Computed values

MgTiN2 (R-3m), neutral nitrogen vacancy (VN)
functional: r2SCAN
change in net magnetic moment per vacancy: 0.00 μ_B

GeTe2 (P-3m1), neutral Te vacancy
functional: r2SCAN+rVV10
change in net magnetic moment per vacancy: 0.00 μ_B

KAuCd2 (R3m), neutral cadmium vacancy (VCd)
functional: r2SCAN
change in net magnetic moment per vacancy: 0.00 μ_B

L21 ScCo2Ga, neutral cobalt vacancy (VCo)
functional: r2SCAN
change in net magnetic moment per vacancy: 0.09 μ_B

ScGa7N8 (Cm), neutral Ga vacancy
functional: r2SCAN
change in net magnetic moment per vacancy: 3 μ_B

Na3Au2Bi3 (Cmcm), neutral bismuth vacancy (VBi)
functional: r2SCAN
change in net magnetic moment per vacancy: 0.00 μ_B

W3MoSe8 (P-6m2), neutral tungsten vacancy (VW)
functional: r2SCAN+rVV10
change in net magnetic moment per vacancy: 2.22 μ_B

Li2PdO2 (Immm), neutral oxygen vacancy (VO)
functional: r2SCAN
change in net magnetic moment per vacancy: 0.00 μ_B

orthorhombic LaScO3 (Pnma), neutral Sc vacancy
functional: r2SCAN
change in net magnetic moment per vacancy: 1 μ_B

Tm3Ru2Ga9 (Immm), neutral Tm vacancy
functional: r2SCAN
remark: 4f moments left out
change in net magnetic moment per vacancy: 0.00 μ_B

lithium niobate-type magnesium metagermanate, neutral oxygen vacancy (VO)
functional: r2SCAN
change in net magnetic moment per vacancy: 0.00 μ_B

Cd2ZnSe3 (Imm2), neutral zinc vacancy (VZn)
functional: r2SCAN+rVV10
change in net magnetic moment per vacancy: 0.00 μ_B